{"formula": "HPO₃", "sg": "No. 19", "xc": "r2SCAN+rVV10", "atomic volume [Å³ per atom]": 10.7}
{"formula": "lithium tetrafluoronickelate(II) (Li₂NiF₄)", "sg": "No. 74", "xc": "PBE", "modulus of rigidity [GPa]": 27, "elastic modulus [GPa]": 71}
{"formula": "La2AgAl3", "sg": "P6/mmm", "xc": "r2SCAN", "density [g/cc]": 5.22, "energy relative to competing phases [meV per atom]": 26, "E_coh [eV per atom]": 4.04, "density of states at the Fermi level [per eV per atom]": 0.61}
{"formula": "FeInF₆", "sg": "No. 148", "xc": "r2SCAN+U", "atomic volume [Å³ per atom]": 13.6}
{"formula": "BeReO₃", "sg": "No. 167", "xc": "r2SCAN", "calculated E_gap [eV]": 1.31}
{"formula": "β-BaZn₂As₂", "xc": "HSEsol", "magnetic moment [Bohr magnetons per atom]": 0.00}
{"formula": "RbBePO4", "sg": "P63", "xc": "r2SCAN+rVV10", "magnetic moment [Bohr magnetons per atom]": 0.00}
{"formula": "Sc₃Pd₃SbAs₂", "sg": "No. 189", "xc": "r2SCAN", "magnetic moment [Bohr magnetons per atom]": 0.00}